compound & space group & method & total magnetic moment per atom [μB per atom] \\
\hline
tetragonal CrBr$_2$ & No. 136 & rev-vdW-DF2 & 1.33 \\